Computed values

Mo-for-W substitution at the (112)[1-10] symmetric tilt grain boundary in WSi2 with the C11b structure, one solute atom per 0.82 nm² by RPBE (remark: not checked against measurements) → segregation energy from a substitutional site in bulk WSi2 (negative if bound) (most stable site) -0.01 eV